First-principles data

crystal; space group; method; result
K3Na(SO3)2; P-3m1; r²SCAN; r²SCAN energy gap without spin-orbit interaction 5.18 eV
hexagonal Nb3SeS3; P63/m, no. 176; r²SCAN; "mean Bader effective charge QB of Nb 1.38 e; mean Bader effective charge QB of Se -1.11 e; mean Bader effective charge QB of S -1.02 e"